Calculated properties

formula & symmetry & case & functional & remark & highest zone-center phonon [cm-1] \\
\hline
N$_2$VW & #187 & - & PBEsol & without LO-TO splitting & 637 \\
half-Heusler NiSbY & - & - & PBEsol & without LO-TO splitting & 202 \\
L10 AlTi & - & at 8 gigapascals & EAM (force field) & without LO-TO splitting & 463 \\
ScYAl2N4 & R3m & - & PET-MAD-S 1.6 (machine-learned potential) & without LO-TO splitting & 734 \\